DFT results

formula; symmetry; system; theory; remark; result
BaPdI4O12; P1; Sn substituting for I (site 3 of 4), 25% Sn; AM05; -; "net magnetic moment of the simulation cell (spin only) 1 μB; largest local magnetic moment (spin contribution) 0.357 μB"
zinc-blende AlP; F-43m; Mo substituting for Al, 1 in 27; PBEsol+SOC; doubtful: the moment doesn't fit the electron count, so bands are partly filled on this k-mesh; "net magnetic moment of the simulation cell (spin only) 1.757 μB; largest local magnetic moment (spin contribution) 1.118 μB; maximum absolute m_orb over all atomic sites 0.033 μB"
trigonal CsMnBiCl6; P312; neutral chlorine self-interstitial, 27-atom simulation cell; DFT (PBEsol); -; "net magnetic moment of the simulation cell (spin only) 14 μB; largest local magnetic moment (spin contribution) 4.408 μB"
trigonal K2BaMnV2O8; P-3m1; neutral missing vanadium atom, 28-atom simulation cell; DFT (PBEsol); -; net magnetic moment of the simulation cell (spin only) 5 μB
chalcopyrite AgAlTe2; -; substitutional cobalt impurity at the aluminum site, substitution level 1/8; r²SCAN+rVV10; -; "net magnetic moment of the simulation cell (spin only) 2 μB; largest local magnetic moment (spin contribution) 2.176 μB"
YFe2O4; C2/m; neutral Y vacancy, 28-atom cell; r²SCAN+rVV10; doubtful: the moment doesn't fit the electron count, so bands are partly filled on this k-mesh; "net magnetic moment of the simulation cell (spin only) 0.587 μB; largest local magnetic moment (spin contribution) 3.738 μB"
RbGeFBr2; P21/m; neutral F vacancy, 40-atom cell; r2SCAN meta-GGA; -; "net magnetic moment of the simulation cell (spin only) 1 μB; largest local magnetic moment (spin contribution) 0.379 μB"
triclinic VMo2S4; P-1; substitutional tantalum impurity at the vanadium site, substitution level 1/4; HSE06 hybrid DFT; -; "net magnetic moment of the simulation cell (spin only) 0.000 μB; largest local magnetic moment (spin contribution) 2.462 μB"
cubic Cs2MnBr6; Fm-3m; substitutional bismuth impurity at the manganese site, substitution level 1/4; r²SCAN+rVV10; -; "net magnetic moment of the simulation cell (spin only) 10 μB; largest local magnetic moment (spin contribution) 3.263 μB"
cubic CuBC4N4; P-43m; substitutional zinc impurity at the boron site, substitution level 1/4; r²SCAN-L; -; "net magnetic moment of the simulation cell (spin only) 1 μB; largest local magnetic moment (spin contribution) 0.209 μB"
monoclinic Y2V2O7; C2/m; substitutional sulfur impurity at the oxygen site (site 3 of 3), substitution level 1/21; r²SCAN+D3(BJ)-ATM; -; "net magnetic moment of the simulation cell (spin only) 6 μB; largest local magnetic moment (spin contribution) 1.223 μB"
orthorhombic AgAlO2; -; substitutional lithium impurity at the aluminum site, substitution level 1/8; r2SCAN meta-GGA; -; "net magnetic moment of the simulation cell (spin only) 2 μB; largest local magnetic moment (spin contribution) 0.244 μB"
monoclinic SO3; P21/c; substitutional antimony impurity at the sulfur site, doped with 25% antimony; DFT-LDA; -; "net magnetic moment of the simulation cell (spin only) 1 μB; largest local magnetic moment (spin contribution) 0.526 μB"
tetragonal CsGdTe4; P4/nbm; neutral missing gadolinium atom, 24-atom simulation cell; PBEsol+SOC; doubtful; "net magnetic moment of the simulation cell (spin only) 20.75 μB; largest local magnetic moment (spin contribution) 6.737 μB; maximum absolute m_orb over all atomic sites 0.060 μB"
monoclinic Na2BiSbO4; C2; substitutional nitrogen impurity at the oxygen site (3-fold site), substitution level 1/16; TM; -; "net magnetic moment of the simulation cell (spin only) 1 μB; largest local magnetic moment (spin contribution) 0.248 μB"
ScAlO3 perovskite; Pnma; substitutional iron impurity at the aluminum site, substitution level 1/8; r2SCAN meta-GGA; -; "net magnetic moment of the simulation cell (spin only) 5 μB; largest local magnetic moment (spin contribution) 4.020 μB"
scheelite-type BaMoO4; I41/a; Mg substituting for Mo, 1 in 4; rMS-RPBEl; doubtful: the result may owe much to the strain of another method's geometry; "net magnetic moment of the simulation cell (spin only) 2 μB; largest local magnetic moment (spin contribution) 0.465 μB"
RbMnO2; P-1; N substituting for O (site 4 of 6), 1 in 12; rev-vdW-DF2+U; not the ground state; "net magnetic moment of the simulation cell (spin only) 23 μB; largest local magnetic moment (spin contribution) 3.875 μB"
orthorhombic PbZrO3; -; substitutional silver impurity at the lead site (8-fold site), substitution level 1/8; DFT (PBEsol); doubtful; "net magnetic moment of the simulation cell (spin only) 0.486 μB; largest local magnetic moment (spin contribution) 0.110 μB"
cubic HfAuAl; F-43m; neutral hafnium antisite on the aluminum site, 48-atom simulation cell; PBEsol+SOC; -; "net magnetic moment of the simulation cell (spin only) 0.986 μB; largest local magnetic moment (spin contribution) 0.372 μB; maximum absolute m_orb over all atomic sites 0.055 μB"
monoclinic RbTaP2O8; C2/m; neutral missing phosphorus atom, 36-atom simulation cell; DFT (PBEsol); -; "net magnetic moment of the simulation cell (spin only) 1 μB; largest local magnetic moment (spin contribution) 0.606 μB"
SrTi2O5; C2; neutral Ti vacancy (site 1 of 3), 48-atom cell; DFT (PBEsol); -; "net magnetic moment of the simulation cell (spin only) 2 μB; largest local magnetic moment (spin contribution) 0.621 μB"
tetragonal ScAgCr2O8; I-4m2; substitutional niobium impurity at the chromium site (site 2 of 2), substitution level 1/6; r2SCAN meta-GGA; -; "net magnetic moment of the simulation cell (spin only) 1 μB; largest local magnetic moment (spin contribution) 0.283 μB"
beta-V2O5; -; substitutional germanium impurity at the oxygen site (site 5 of 5), substitution level 1/20; r²SCAN+D3(BJ); -; net magnetic moment of the simulation cell (spin only) 4 μB
wurtzite SiC; -; substitutional gold impurity at the silicon site, substitution level 1/36; r²SCAN+D3(BJ); doubtful; net magnetic moment of the simulation cell (spin only) 3 μB
chalcopyrite CuAlSe2; I-42d; substitutional niobium impurity at the copper site, substitution level 1/10; r²SCAN+D3(BJ)-ATM; -; "net magnetic moment of the simulation cell (spin only) 4 μB; largest local magnetic moment (spin contribution) 2.226 μB"
triclinic FeCl3; P1; substitutional sulfur impurity at the chlorine site (site 3 of 6), substitution level 1/24; DFT-LDA; -; "net magnetic moment of the simulation cell (spin only) 1 μB; largest local magnetic moment (spin contribution) 3.737 μB"
Ag2Ga2SeTe3; C2; Sb substituting for Te (site 2 of 2), 1 in 12; r2SCAN meta-GGA; -; "net magnetic moment of the simulation cell (spin only) 0.980 μB; largest local magnetic moment (spin contribution) 0.230 μB"
chalcopyrite AgAlS2; I-42d; substitutional antimony impurity at the sulfur site, substitution level 1/16; vdW-DF-C09; -; "net magnetic moment of the simulation cell (spin only) 1 μB; largest local magnetic moment (spin contribution) 0.464 μB"
tetragonal Sc2InAl2N5; I4mm; substitutional zirconium impurity at the scandium site (site 2 of 2), substitution level 1/10; HLE17; doubtful; "net magnetic moment of the simulation cell (spin only) 0.333 μB; largest local magnetic moment (spin contribution) 0.063 μB"
monoclinic Li12Cu3Se2Br13; Cm; dopants far apart; TM; doubtful: the moment doesn't fit the electron count, so bands are partly filled on this k-mesh; "net magnetic moment of the simulation cell (spin only) 0.954 μB; largest local magnetic moment (spin contribution) 0.409 μB"
trigonal CsAgPbF6; P312; neutral lithium interstitial defect, 27-atom simulation cell; r2SCAN meta-GGA; doubtful: two programs disagree under PBEsol; net magnetic moment of the simulation cell (spin only) 1 μB